With r2SCAN meta-GGA, we obtain for MnAgO2 (#12) (+2% isotropic strain within the (100) plane) (remark: not the ground state) a volume per atom of 12.7 Å³/atom.

Calculations on HgZn4Se3Te2 (R3m) with N12 yield a volume per atom of 26.0 Å³/atom.

Calculations on AlCuNiTi (#187) with optB88-vdW yield a volume per atom of 13.7 Å³/atom.

Calculations on Mo3Nb2Si (#65) with r2SCAN meta-GGA yield a volume per atom of 15.8 Å³/atom.